Calculated properties

Task: estimate the DFT (r2SCAN) result for the (011) surface of Pr2Ni7P4 (space group Pmn21) (no spin).
Answer: γ_surf 1.63 J/m^2

Task: estimate the DFT (r2SCAN) result for Zr2O(101) surface (space group #60).
Answer: γ_surf 2.01 J/m^2

Task: estimate the DFT (r2SCAN) result for NdSbSe(100) surface (space group #62).
Answer: γ_surf 0.55 J/m^2

Task: estimate the DFT (r2SCAN) result for Pr2Co14Al3(01-11) surface (space group #166).
Answer: γ_surf 1.76 J/m^2

Task: estimate the RPBE result for the (530) surface of PtAg2S (space group Cmcm).
Answer: γ_surf 0.36 J/m^2

Task: estimate the r2SCAN+rVV10 result for the (10-10) surface of Na6ZnO4 (space group P63mc).
Answer: γ_surf 0.63 J/m^2

Task: estimate the r2SCAN+rVV10 result for Y3ZrN4(01-18) surface (space group #166).
Answer: γ_surf 1.44 J/m^2

Q: What does DFT (PBEsol) give for the (213) surface of PbSe2 (space group I4/mcm)?
A: The γ_surf is 0.34 J/m^2.

Task: estimate the DFT (r2SCAN) result for Pb15Tm8CdSb8O48(10-1) surface (space group #1).
Answer: γ_surf 0.82 J/m^2

Q: What does DFT (r2SCAN) give for ZrCu2Zn(210) surface (space group #225)?
A: The γ_surf is 2.00 J/m^2.

Q: What does DFT (r2SCAN) give for Mn2Fe5Al(10-17) surface (space group #166)?
A: The γ_surf is 1.96 J/m^2.

Task: estimate the r2SCAN+rVV10 result for the (111) surface of TiTaN (space group P4/nmm).
Answer: γ_surf 2.64 J/m^2